r²SCAN on r²SCAN+rVV10 geometries predicts that a surface N atom (bonded to 3 Si, and to Ru of the adsorbate; 1.1 Å below the adsorbate-free surface's top heavy atom) beside the adsorbed product of the step N-H* + Ru(EtCp)2 → N-Ru(EtCp)* + EtCpH on (0001) surface of β-Si3N4 with NH2 and NH coverages of 6.0 and 6.0 nm⁻² (adsorbed at an areal density of 0.67/nm²) (remark: the product may have lower forms) has a Bader atomic charge q(N) in the electronic ground state of -2.24 e and a Q_Bader of N (final state, incl. core-hole charge) of -1.71 e.